DFT results

- Co [No. 194], Mo on Co's site at the basal ⟨a⟩ edge dislocation, b = 1/3⟨11-20⟩, ξ ∥ ⟨1-100⟩, gliding on (0001), periodic images of the defect 8.7 Å apart along the line: RPBE nearest-neighbor distance of Mo in the bulk 2.54 Å, Löwdin charge of Mo in the bulk -0.11 e, local magnetic moment of Mo in the bulk host (Hirshfeld partitioning) 0.67 Bohr magnetons
- interstitial Mo atom in a-SiO$_2$ with an OH:Si ratio of 1:6, defect charge +2, energetically preferred site of each cell, arithmetic mean over cells: DFT (r2SCAN) (remark: this method missed its lab check; the glass is a bond-switching model) nearest-neighbour distance from Mo 1.85 Å
- interstitially incorporated Mo in amorphous Al$_2$O$_3$, defect charge +3, energetically preferred site of each cell, arithmetic mean over cells: DFT (r2SCAN) (remark: this method missed its lab check; a learned potential made the glass) nearest-neighbour distance from Mo 2.05 Å
- interstitial Mo atom in phosphosilicate glass with P/Si ratio 1/8, defect charge 0, energetically preferred site of each cell, arithmetic mean over cells: DFT (r2SCAN) (remark: this method missed its lab check; the glass is a bond-switching model) nearest-neighbour distance from Mo 1.74 Å